DFT results

| Formula | Space group | Functional | Volume [Å³/atom] |
|---|---|---|---|
| PtBaAs2 | Cmcm, #63 | r2SCAN+rVV10 | 23.1 |